ZrPdNi2Si4 in Pm by PET-OMat-S (machine-learned potential) (remark: without LO-TO splitting) -> maximum zone-center phonon frequency (no LO-TO splitting) 439 1/cm
Ga2AlSb2As in P3m1 by PET-OMat-S (machine-learned potential) (remark: without LO-TO splitting) -> maximum zone-center phonon frequency (no LO-TO splitting) 307 1/cm
TaCrN2 in Pmm2 by MACE-MPA-0 (machine-learned potential) (remark: without LO-TO splitting) -> maximum zone-center phonon frequency (no LO-TO splitting) 479 1/cm
Ru6PtNi in P-6m2 by MACE-MPA-0 (machine-learned potential) (remark: without LO-TO splitting) -> maximum zone-center phonon frequency (no LO-TO splitting) 228 1/cm